Calculated properties

Within r²SCAN, Bi on B's site in ZrB2 (P6/mmm) is found to have a q_Bader(Bi) of -0.79 e, a Bi magnetic moment of 0 Bohr magnetons, a relaxation volume ΔV_rel of 23.1 Å^3, a minimum Bi-B distance of 2.17 Å and a minimum Bi-Zr distance of 2.71 Å.

A Bi dopant on a C site (Bi(C)) in Ta₂C (P3̄m1) was studied in r²SCAN, where its q_Bader(Bi) equals -0.70 e, its Bi magnetic moment equals 0 Bohr magnetons, its relaxation volume ΔV_rel equals 24.5 Å^3, its minimum Bi-Ta distance equals 2.54 Å and its minimum Bi-C distance equals 3.14 Å.